First-principles data

* vapor-phase conversion of MoO2F2 and SiCl4 into MoO2ClF and SiCl3F by exchange of ligands: transition-state theory with Eckart tunneling on CCSD(T)//ωB97X-D3(BJ) (remark: not checked against measurements; its basis overbinds saddles with such heavy atoms, so the barrier is probably too low) log10 of the high-pressure-limit rate constant (cm³ molecule⁻¹ s⁻¹) at 100 °C -22.9, log10 of the high-pressure-limit rate constant (cm³ molecule⁻¹ s⁻¹) at 200 °C -21.2, log10 of the high-pressure-limit rate constant (cm³ molecule⁻¹ s⁻¹) at 300 °C -20.0, log10 of the high-pressure-limit rate constant (cm³ molecule⁻¹ s⁻¹) at 400 °C -19.2
* GaAl3P4 (P-43m), Hf on Ga's site, an ordered alloy: HSE06 hybrid DFT (remark: a further charge may be stable; this method missed its lab check) most positive thermodynamically stable charge state 1 e, lowest stable net charge 0.00 e